{"formula": "VTiSi", "sg": "F-43m", "xc": "DFT (PBE)", "cell volume per atom [Å^3/atom]": 18.0}
{"formula": "PdNiGe4", "sg": "R-3m", "xc": "r2SCAN meta-GGA", "cell volume per atom [Å^3/atom]": 16.7}
{"formula": "TaVS8", "sg": "P422", "xc": "DFT (PBE)", "cell volume per atom [Å^3/atom]": 18.2}
{"formula": "ordered Ge0.2Si0.8C", "sg": "P3m1", "case": "+1% (0001) biaxial strain", "xc": "GFN1-xTB (tight binding)", "cell volume per atom [Å^3/atom]": 11.7}